DFT results

| Compound | Theory | Interfacial energy γ [J/m^2] |
|---|---|---|
| 3C-SiC(110)–Zr₂Cu interface | DFT-r2SCAN | 1.35 |